DFT results

At the DFT-PBEsol level, ScZrN [P6̄m2, hexagonal] (+0.75% biaxial strain in the (11-20) plane) shows a computed bandgap of 0.00 eV. According to hybrid DFT (HSE06), Ca4NBiTe [Cmcm] has a computed bandgap of 1.34 eV. According to DD-PBE0, AuAgCl6 [R-3] (-1.5% biaxial strain in the (0001) plane, other dimensions held) (remark: doubtful: the step to a band edge, which was taken from another method's bands, may not hold here) has a computed bandgap of 1.23 eV. At the DFT (LDA) level, Ti₄GaC₂As [P6̄m2, hexagonal] shows a computed bandgap of 0.00 eV.